Q: What does DFT-r2SCAN give for cubic lead samarium aluminum oxide Pb2SmAl3O8 (Pn-3m)?
A: The NN Al–O separation is 1.74 Å, the NN Sm–O separation is 2.31 Å and the NN Pb–O separation is 2.33 Å.

Task: estimate the r2SCAN+rVV10 result for triclinic C9H14CuF3O3S (P-1).
Answer: NN H–C separation 1.09 Å, NN C–F separation 1.33 Å, NN O–S separation 1.43 Å and NN Cu–C separation 1.98 Å

Task: estimate the r2SCAN+rVV10 result for monoclinic sodium thallium neptunium sulfide NaTl3Np2S6 (C2/m).
Answer: NN Np–S separation 2.54 Å, NN Na–S separation 2.86 Å and NN Tl–S separation 3.15 Å

Task: estimate the r2SCAN+rVV10 result for monoclinic barium strontium gallium arsenide Ba2SrGa2As4 (C2/m).
Answer: NN Ga–As separation 2.41 Å, NN Sr–As separation 3.09 Å and NN Ba–As separation 3.28 Å

Q: What does r2SCAN+U give for rhombohedral cesium sodium cerium bromide CsNa2CeBr6 (R3)?
A: The NN Na–Br separation is 2.92 Å, the NN Ce–Br separation is 2.93 Å and the NN Cs–Br separation is 3.52 Å.

Task: estimate the DFT-r2SCAN result for monoclinic Y8C4Bi (C2/m).
Answer: NN Y–C separation 2.45 Å and NN Y–Bi separation 3.55 Å

Task: estimate the DFT-r2SCAN result for monoclinic Rh8Pt3 intermetallic (C2/m).
Answer: NN Rh–Pt separation 2.69 Å and Rh–Rh nearest-neighbor distance 2.69 Å

Q: What does DFT-r2SCAN give for hexagonal lutetium cobalt phosphide Lu6Co30P19 (P-6)?
A: The NN Co–P separation is 2.10 Å and the NN Lu–P separation is 2.75 Å.

Q: What does DFT-r2SCAN give for monoclinic V6CP2 (C2/m)?
A: The NN V–C separation is 2.03 Å and the NN V–P separation is 2.34 Å.

Task: estimate the DFT-r2SCAN result for tetragonal Cu2LuGdO2S2 (P4mm).
Answer: NN Lu–O separation 2.18 Å, NN Gd–O separation 2.26 Å and NN Cu–S separation 2.38 Å

Task: estimate the DFT-r2SCAN result for triclinic AgAu12In6 intermetallic (P-1).
Answer: NN Au–In separation 2.77 Å, Au–Au nearest-neighbor distance 2.83 Å and NN Ag–Au separation 2.86 Å

Q: What does r2SCAN+rVV10 give for monoclinic BaNaAsS3 (P21/c)?
A: The NN As–S separation is 2.25 Å, the NN Na–S separation is 2.75 Å and the NN Ba–S separation is 3.11 Å.

Task: estimate the r2SCAN+rVV10 result for AgIn5S8 (P-42m).
Answer: NN In–S separation 2.43 Å and NN Ag–S separation 2.54 Å

Q: What does DFT-r2SCAN give for monoclinic potassium lanthanum ruthenium oxide KLa2RuO6 (P21/c)?
A: The NN Ru–O separation is 1.94 Å, the NN La–O separation is 2.38 Å and the NN K–O separation is 2.48 Å.

Q: What does DFT-r2SCAN give for LaTaON2 (P21/c)?
A: The NN Ta–N separation is 1.96 Å, the NN Ta–O separation is 2.11 Å and the NN La–O separation is 2.49 Å.

Q: What does DFT-r2SCAN give for TiV5 (P-1)?
A: The V–V nearest-neighbor distance is 2.17 Å and the NN Ti–V separation is 2.48 Å.

Task: estimate the DFT-r2SCAN result for tetragonal BaPdAl3 intermetallic (I4mm).
Answer: NN Pd–Al separation 2.58 Å and NN Ba–Al separation 3.38 Å

Q: What does DFT-r2SCAN give for monoclinic ErCsP4O12 (P21/c)?
A: The NN P–O separation is 1.48 Å, the NN Er–O separation is 2.27 Å and the NN Cs–O separation is 3.07 Å.

Q: What does DFT-r2SCAN give for Ba2Eu(AsO4)2 (R-3m)?
A: The NN As–O separation is 1.67 Å, the NN Ba–O separation is 2.51 Å and the NN Eu–O separation is 2.66 Å.

Q: What does DFT-r2SCAN give for monoclinic Ba2SiS8O28 (P21/c)?
A: The NN S–O separation is 1.42 Å, the NN Si–O separation is 1.77 Å and the NN Ba–O separation is 2.68 Å.

Task: estimate the DFT-r2SCAN result for hexagonal barium strontium niobium oxide Ba3SrNb2O9 (P63/mmc).
Answer: NN Nb–O separation 1.88 Å, NN Sr–O separation 2.43 Å and NN Ba–O separation 2.75 Å

Task: estimate the r2SCAN+rVV10 result for monoclinic ordered Cs0.5Rb1.5AgBi (Pm).
Answer: NN Ag–Bi separation 2.77 Å, NN Rb–Bi separation 3.75 Å, Rb–Rb nearest-neighbor distance 3.81 Å and NN Cs–Rb separation 3.82 Å

Q: What does DFT-r2SCAN give for orthorhombic potassium barium vanadium oxide KBaVO4 (Pnma)?
A: The NN V–O separation is 1.70 Å, the NN Ba–O separation is 2.69 Å and the NN K–O separation is 2.73 Å.

Task: estimate the DFT-r2SCAN result for monoclinic Cs3Sb2N3O9F6 (C2/c).
Answer: NN N–O separation 1.24 Å, NN Sb–F separation 1.97 Å, NN Cs–O separation 3.06 Å and NN Cs–F separation 3.09 Å